{"compound": "BaTiO3 (perovskite, 8 f.u. cell, 1 Na in place of Ba, 1 Nb in place of Ti)", "system": "one quasi-random cell, stress-free, space group R3m, pseudocubic axes a ≤ b ≤ c", "method": "PBEsol", "remark": "the same calculation in PBEsol on the r2SCAN+rVV10 structure missed its lab check", "electronic contribution to the permittivity along a": 5.94, "high-frequency dielectric constant along b": 5.94, "c-axis electronic dielectric constant": 5.94}
{"compound": "amorphous gallium zinc oxide with an atomic Ga:Zn ratio of 5:1", "system": "O atom (bonded to 3 Ga; 2.60 Å from the defect) at an O vacancy with one H 3.9 Å away (charge -1; as H on metal; the missing O was bonded to 2 Ga and 2 Zn; the metals nearest to the vacant site are Ga at 1.4 Å, Ga at 1.7 Å, Ga at 2.1 Å, Ga at 3.0 Å and Ga at 3.6 Å)", "method": "r2SCAN", "remark": "such values missed their lab check; a learned potential made the glass; metals trap two of the electrons; the sign means little, as η is near 1", "¹⁷O C_Q [MHz]": 4.87, "EFG tensor asymmetry": 0.91}
{"compound": "aqueous oxidation of the Si-H bond of Si(OSiH3)(SiH3)2-H (a cluster model of silicon's native oxide) by H2O2 with F⁻", "system": "3 further explicit waters, etchant at 1 mol/L, its parts already together, multistep oxidation", "method": "B3LYP-D4/C-PCM", "remark": "this method missed its lab check", "ΔG(lower → upper point) at T = 25 °C using the barrier-determining pair from ωB97M-V [kJ/mol]": 89.8}
{"compound": "added Ga atom in a-Zn2SiO4", "system": "charge +1, mean over cells' lowest sites", "method": "r2SCAN", "remark": "this method missed its lab check; a learned potential made the glass", "shortest Ga–X distance (X = any atom) [Å]": 1.84}
{"compound": "thermal ALD of CoAl on Al/Co-terminated CoAl(110) from Co(tmeda)Cl2, then Al(CH3)3, then H2", "system": "doses: 10 Pa for 2 s then 100 Pa for 10 s then 100 Pa for 10 s, with 5 s purges, tmeda: tetramethylethylenediamine", "method": "a mean-field microkinetic model on RPBE//rev-vdW-DF2 (worse than guessing on published processes)", "remark": "this model missed its lab check; the model has no sink for the precursor's carbon, so any that stays limits growth; no growth of CoAl, with solid C favoured; that may be false, as this functional puts deposition too far uphill", "net per-cycle Al growth at 200 °C [atoms/nm²]": 0.24, "net per-cycle Co growth at 200 °C [atoms/nm²]": 0.091}
{"compound": "amorphous indium zinc oxide with an atomic In:Zn ratio of 1:5", "system": "Zn atom (bonded to 4 O; 2.54 Å from the defect) at interstitial H (charge +1; as a hydroxyl; nearest metals Zn at 2.4 Å, Zn at 2.5 Å, Zn at 2.5 Å, Zn at 2.6 Å and In at 2.7 Å)", "method": "HSE06 on r2SCAN geometries", "remark": "such values missed their lab check; a learned potential made the glass", "⁶⁷Zn quadrupole coupling C_Q (eQV_zz/h) [MHz]": 15.2}
{"compound": "pristine monoclinic HfO2(-111)", "system": "one impact of a neutral 25 eV Xe atom, incident along the normal, aimed at a point 0.1 Å from the highest Hf atom, on a line that passes 1.69 Å from O at the top and 0.10 Å from Hf 0.9 Å below the top, slab at 0 K, depths below the host's highest atom, negative above it", "method": "r2SCAN molecular dynamics", "remark": "the total energy wasn't well conserved; one trajectory, not a mean", "projectile KE after 1.3 fs [eV]": 25.03, "projectile KE after 11.6 fs [eV]": 25.06, "projectile KE after 22.3 fs [eV]": 24.99, "projectile KE after 33 fs [eV]": 24.23, "projectile KE after 43.8 fs [eV]": 19.35, "projectile KE after 55.7 fs [eV]": 3.26}
{"compound": "interstitial O near the interface of amorphous HfO2 on amorphous Al2O3", "system": "0.9 Å into the amorphous HfO2 from interface 1, bonded to 1 Hf + 1 O at charge +2, bonded to 2 Al + 1 Hf at charge -2", "method": "TASK", "remark": "one site in one model; a metastable level in HSE06; the glass itself may hold the carrier; includes a wider rearrangement of the stack; not converged with the cell's size; its depth differs with its charge; the same calculation in HSE06 missed its lab check", "+1/-2 CTL referenced to the VBM of amorphous HfO2 [eV]": 0.71, "0/-1 CTL referenced to the VBM of amorphous HfO2 [eV]": 0.69}
{"compound": "amorphous In2O3 (a-In2O3)", "system": "O atom (neighbours In at 2.15 Å (which has 5 O), In at 2.16 Å (5 O), In at 2.27 Å (4 O), In at 2.33 Å (6 O); 2.94 Å from the defect) at an O vacancy (charge 0; the missing O was bonded to 3 In; nearest metals In at 1.9 Å, In at 2.0 Å, In at 2.3 Å, In at 2.5 Å and In at 3.4 Å), 1 eV broadening, energy scale calibrated to ZnO's measured peak", "method": "LAK with a full core hole on r2SCAN geometries", "remark": "not checked against measurements; a learned potential made the glass; it may ionize in a larger cell; includes a lasting rearrangement of the glass", "O K-edge absorption cross section at the 1st of 3 peaks [Mb]": 0.97, "absolute height of the 2nd of 3 peaks in the oxygen K-edge absorption spectrum [Mb]": 0.78, "O K-edge XANES intensity at the top of peak 3 of 3 (as a cross section) [Mb]": 0.74}
{"compound": "titanium disilicide", "space_group": "Cmcm", "system": "substitutional manganese impurity at the silicon site, the lowest of the inequivalent sites", "method": "RPBE on r2SCAN geometries", "remark": "not checked against measurements", "dissolution energy of Mn with elemental bulk Mn and Si as reference states [eV]": 0.45}
{"compound": "cubic boron arsenide", "system": "substitutional platinum impurity at the boron site", "method": "r2SCAN with HSE06 band edges", "0–0 transition energy for electron capture starting from charge state +1 [eV]": 1.19, "structural relaxation energy after a defect of charge +1 captures an electron [eV]": 0.13, "avg. phonon energy (e⁻ capture at q = +1) [meV]": 50, "lower bound on the electron–phonon coupling strength (Huang–Rhys S) for electron capture at defect charge +1": 2.5, "classical CC-diagram barrier to nonradiative electron trapping by a defect of charge +1 [eV]": 2.25, "spectral width of the emission at T = 300 K (e⁻ capture, initial q = +1) [eV]": 0.22}
{"compound": "amorphous indium gallium oxide with an atomic In:Ga ratio of 1:2", "system": "In atom (bonded to 5 O; to 6 O without the defect; 2.68 Å from the defect) at an O vacancy holding one H (charge +1; as H on metal; the missing O was bonded to 3 In and 1 Ga; nearest metals Ga at 1.9 Å, In at 2.1 Å, In at 2.3 Å, In at 2.7 Å and In at 3.6 Å)", "method": "r2SCAN", "remark": "such values missed their lab check, which had only other elements; a learned potential made the glass", "¹¹⁵In NMR quadrupolar coupling parameter C_Q [MHz]": 209, "EFG tensor asymmetry": 0.19}
{"compound": "B out-diffusion at the ferromagnetic Ni(100) surface", "system": "1.8 B atoms/nm², from its most stable site up to 2.15 Å deep to that on the surface", "method": "BEEF-vdW + harmonic transition-state theory on rescaled rev-vdW-DF2 geometries and vibrations", "remark": "not checked against measurements; a host atom moved far off its site", "log₁₀ rate constant (s⁻¹) at 200 °C": 7.0, "log₁₀ rate constant (s⁻¹) at 300 °C": 8.1, "log₁₀ rate constant (s⁻¹) at 400 °C": 8.8}
{"compound": "diamond-cubic Ge", "space_group": "Fd-3m", "system": "In on Ge's site next to a vacancy of Ge, at the measured lattice, charge -2, spin 1/2, about C2h symmetry, nucleus: In with 6 Ge at 2.83 to 2.86 Å, part of the defect, 2.85 Å from the atom with the most spin", "method": "PBEsol on HSE06 geometries", "remark": "probably depends on the cell's size; sensitive to the k-mesh; the isotropic part lacks core polarization", "A_iso(¹¹⁵In) [MHz]": -83.8, "anisotropic ¹¹⁵In hyperfine interaction constant b (A∥ = a + 2b) [MHz]": -1.52}
{"compound": "(100) surface of HfF4 with one extra HfF4 unit", "system": "reaction HfI* + F* + HI(g) → HfI2* + HF(g) at the added Hf atom (originally bonded to 6 F), 1.52 nm² cell", "method": "HSE06-D3(BJ)//r2SCAN+rVV10", "remark": "not checked against measurements", "reaction energy ΔE for taking up the ligand [eV]": 0.22}
{"compound": "splitting of Si3H8* into SiH3SiH2* and SiH3* on the silicon-terminated (111) face of NiSi2 already carrying 15.6 adsorbed nickel atoms per square nanometer", "system": "1.15 nm² cell", "method": "optB88-vdW//rev-vdW-DF2", "remark": "the same calculation in rev-vdW-DF2 missed its lab check on clean surfaces' barriers; the barrier may be far too high, as the path may not begin at the reactant's lowest pose; the saddle is mainly another motion than the bond's breaking", "activation barrier for the back reaction starting from separately adsorbed products [eV]": 1.60, "apparent activation energy relative to the gas-phase reactant [eV]": -2.10}
{"compound": "amorphous GeSe2", "system": "one HCl molecule, at one cell's bottleneck, in a ring of 10 Ge and 10 Se atoms, centred 2.49 Å from the nearest atom of the undisturbed glass, closest contact H to Se 2.03 Å, at the transition state", "method": "r2SCAN+rVV10", "remark": "a learned potential made the glass", "net Bader charge on the molecule [e]": -0.10, "bond distance within the molecule [Å]": 1.348, "Δr_max of the host atoms [Å]": 0.60, "energy cost of deforming the glass [eV]": 0.40}
{"compound": "C_Si–H complex near the interface between SiO2 and the polar faces of 4H-SiC", "system": "3.8 Å into the 4H-SiC from interface 2, the C face, (000-1), of 4H-SiC against SiO2", "method": "HSE06", "remark": "one site in one model", "total spin magnetisation in charge state -1 [μB]": 0.00}
{"compound": "monoclinic zirconia", "space_group": "P21/c", "system": "substitutional calcium impurity at the zirconium site paired with a substitutional nitrogen impurity at the oxygen site, charge +2, spin 1/2, on the O site with 3 Zr at a mean 2.09 Å, about C1 symmetry, nucleus: O with 1 N at 1.37 Å and 3 Zr at 2.27 to 2.39 Å, 1.37 Å from the atom with the most spin", "method": "HSE06", "p-projected spin magnetization within the atom's PAW sphere [electrons]": 0.080}
{"compound": "intermetallic Pd2Al3", "space_group": "P-3m1", "system": "free-standing 1.2 nm diameter [2-1-10] nanowire, 30 atoms per repeat, as Al18Pd12, 300 K, current along the wire", "method": "PBEsol on rescaled r2SCAN geometries", "remark": "not checked against measurements", "G_ball (ΔEF = -0.2 eV) [G₀]": 7.70, "G_ball (ΔEF = -0.1 eV) [G₀]": 6.72, "G_ball (ΔEF = +0.1 eV) [G₀]": 7.72, "G_ball (ΔEF = +0.2 eV) [G₀]": 7.61}
{"compound": "CH3OH adsorbed on the Rh(111) surface with 1.9 preadsorbed EtCp ligands per nm²", "system": "1.57 nm² cell", "method": "rev-vdW-DF2", "remark": "this method missed its lab check on clean surfaces; the clean surface's cell may differ in width; it binds differently on the clean surface", "ΔE_ads relative to the clean surface (positive = weaker adsorption) [eV]": 0.06}
{"compound": "bare β-Ga2O3(010)", "system": "band of the Hf-Cl stretch of Cl bonded to Hf (one mode per cell) at the reacting site after the step HfCl4 → HfCl3* + Cl*, 1.4 nm² cell", "method": "r2SCAN+rVV10", "remark": "such values missed their lab check in r2SCAN+rVV10; other bonds also changed, which the equation doesn't show; the product may have lower forms", "ω_harm [cm-1]": 394}
{"compound": "gaseous Sn(SiMe3)Cl3", "system": "name: trichloro(trimethylsilyl)tin", "method": "binary-encounter-Bethe (BEB) theory on Hartree-Fock orbitals with an ωB97M-V threshold", "remark": "this method missed its lab check", "peak value of the total electron ionisation cross-section Q_ion [Å²]": 23.7}
{"compound": "pristine Co(0001)", "system": "intact adsorbed WF6, coverage 1.19 per nm²", "method": "r2SCAN on r2SCAN+rVV10 geometries", "remark": "partly dissociated, with a bond stretched by over 18%", "surface work function in the presence of the adsorbate [eV]": 5.89}